NaCaTaS4 (Pnma) was studied in r2SCAN+rVV10 with independent particles and HSE06's gap, at 589 nm, where its birefringence at 589 nm, if that lies below the direct gap equals 0.092 and its refractive index at 589 nm, if that lies below the direct gap equals 2.28.

Within DFT (PBEsol), L12 Pt₃Ge (No. 221) is found to have a formation energy of -0.26 eV/atom.

Na₃TeF (No. 194) was studied in r2SCAN meta-GGA, where its formation energy equals -1.84 eV/atom.

Within HSE06 hybrid DFT, wurtzite MgS (P63mc) is found to have a calculated least direct gap of 4.58 eV.

potassium tetrabromopalladate(II) (K₂PdBr₄) (No. 123) was studied in a calculation of effective masses (r2SCAN on HSE06+D3's structure, without spin-orbit coupling), where its mean hole mass equals 3.59 mₑ, its density-of-states mass of the electrons equals 1.16 mₑ, its electron mass in the lightest direction equals 0.54 mₑ, its electron mass in the heaviest direction equals 6.24 mₑ, its electrons' distance to the next band at their edge equals 4.94 eV and its density-of-states mass of the holes equals 6.90 mₑ.

MnNi₃O₄ (No. 12) was studied in a learned potential, Reuss's bound at 300 K, on a structure that the potential relaxed and DFT didn't, where its Reuss bulk modulus at 300 K by a learned potential equals 191.2 GPa.

TcKO₃ (No. 221) was studied in DFT (PBEsol), where its lowest plasma frequency of any direction equals 5.64 eV, its highest plasma frequency of any direction equals 5.64 eV, its root-mean-square Fermi velocity equals 6.27 10⁵ m/s, its resistivity times mean free path equals 9.7 10⁻¹⁶ Ω m², its resistivity times mean free path, along the best axis equals 9.7 10⁻¹⁶ Ω m² and its resistivity times mean free path, along the worst axis equals 9.7 10⁻¹⁶ Ω m².

Within DFT (PBEsol), Ti₂CaN₃ (No. 164) is found to have a resistivity at 300 K of 50.9 μΩ cm.

HgICl (No. 26) was studied in r2SCAN+rVV10, where its magnetic moment equals 0.00 μB/atom.

ordered In₀.₂₅Ga₀.₁₂₅Al₀.₆₂₅As (No. 111) was studied in r2SCAN, static, by perturbation theory, where its powder-averaged static d equals 39.83 pm/V and its largest static d for like polarisations equals 54.42 pm/V.

Within r2SCAN+rVV10 with independent particles and r2SCAN+rVV10's gap, where absorption reaches 1 per μm, CsAuO2 (Cmcm) (remark: by direct transitions alone, 0.96 eV above the indirect gap) is found to have a photon energy at which absorption reaches 1 per μm of 2.93 eV.

AlHf₃C₂ MAX phase was studied in r2SCAN meta-GGA, where its resistivity at 300 K equals 20.3 μΩ cm.